Simulation summary

With DFT (PBEsol), we obtain for tetragonal Fe8Si (space group I4/mmm) (spins ferromagnetic) a formation energy of -0.1 eV/atom.

Calculations on Fe6CdSi (space group R-3m) with DFT (LDA) (remark: doubtful: it includes the strain energy of another functional's geometry) yield a formation energy of 0.1 eV/atom.

With PET-OMat-S (machine-learned potential), we obtain for orthorhombic SnPd4In (space group Cmmm) a formation energy of -0.4 eV/atom.

Calculations on trigonal Re2MoSe2Te4 (space group P3m1) with hybrid DFT (HSE06) (remark: doubtful: it includes the strain energy of another functional's geometry) yield a formation energy of -0.1 eV/atom.

With RPA@r²SCAN, we obtain for MoNi2Cu (space group P4/mmm) a formation energy of 0.0 eV/atom.

With PET-MAD-S 1.6 (machine-learned potential), we obtain for Rb2Si3Te5 (space group C2/m) a formation energy of -0.4 eV/atom.

With N12, we obtain for hexagonal KBaAs (space group P-62m) a formation energy of -0.5 eV/atom.

Calculations on CrNi5 (space group Cmmm) with DFT (LDA) (remark: doubtful) yield a formation energy of 0.0 eV/atom.